First-principles data

crystal  system  functional  remark  Zr 3d BE shift vs. pristine crystal [eV]
baddeleyite (zirconia)  O_{i}–O_{i} pair, charge -2, atom: Zr with 9 O at 2.08 to 2.74 Å, 2.1 Å from the defect  PBEsol ΔSCF on r²SCAN geometries  such values missed their lab check, which had only other elements  -0.57